Computed values

Compound & Space group & System & Functional & Mean radial shift ⟨Δr⟩ of the defect's first neighbours (negative if inward) [angstrom] & Displacement d$_{max}$ of the most displaced host atom [angstrom] \\
\hline
Mg3 Rh2 Ru1 Sn3 & P-62m, no. 189 & neutral Mg vacancy, 27-atom supercell & r2SCAN meta-GGA & -0.019 & 0.138 \\
In7 P6 Sb1 & P1, no. 1 & neutral P vacancy (site 6 of 6), 28-atom supercell & r2SCAN meta-GGA & -0.169 & 0.587 \\